When a near-interface Al_Si defect on a Si DB site (three N neighbors) in the SiO$_{2}$/Si$_{3}$N$_{4}$ stack (2.0 Å from interface 1 on the amorphous Si$_{3}$N$_{4}$ side) is calculated with r2SCAN (remark: one site in one model; shallow levels aren't counted), the most stable defect charge state with the Fermi energy at the amorphous Si$_{3}$N$_{4}$ valence-band edge is 0.00 e and the stable charge state with the Fermi level at the conduction band minimum of a-Si$_{3}$N$_{4}$ is -3 e.